First-principles data

Ca5Pt2Ag (I4/mcm, #140) by DFT-r2SCAN => number of electrons in occupied 5d states per Pt atom 9.5, barycentre of the filled part of the Pt 5d band referenced to the Fermi energy -3.08 eV, number of electrons in occupied 4d states per Ag atom 9.9, barycentre of the filled part of the Ag 4d band referenced to the Fermi energy -4.86 eV
3c-Fe7Se8 by DFT-r2SCAN => number of electrons in occupied 3d states per Fe atom 6.4, centroid of the occupied Fe 3d PDOS (E_VBM = 0) -3.50 eV, number of electrons in occupied 4p states per Se atom 4.8, centroid of the occupied Se 4p PDOS (E_VBM = 0) -3.66 eV
Ba3Mg2Zn3 (Cmcm, #63) by DFT-r2SCAN => P(EF) 2 %
WMo2Cl12 (P-31m, #162) by r2SCAN+U+rVV10 => energy above the ground-state hull 0.0 meV atom⁻¹, ρ_calc 3.56 g/cm3